Compound; Symmetry; Case; Method; Result
ordered Sc0.125Ga0.875N; Cm, no. 8; (021) surface, top layer Ga4N4, then ScGa3N4, from the bulk band edges; r2SCAN; electron affinity 3.67 eV
Ruddlesden-Popper FeSr2O4; -; -; r²SCAN+U; "nearest neighbours (Fe–O) 1.93 Å; nearest neighbours (Sr–O) 2.49 Å"